Computed values

We ran DFT-r2SCAN on body-centered cubic Mo(100) with one adsorbed N atom in each surface cell (159 Å² surface supercell) (remark: the bare face reconstructs in this cell) and found that its mean Mo-N bond length between added atoms and the substrate is 2.16 Å. We ran DFT-r2SCAN on thin melt-and-quench TiN overlayer on the (111) surface of bcc Mo (areal atomic density of layer 44 nm⁻², 2 samples averaged, 155 Å² periodic surface cell) (remark: a learned potential made the layer) and found that its mean Mo-N bond length between added atoms and the substrate is 2.14 Å and its mean Mo-Ti bond length between added atoms and the substrate is 3.00 Å.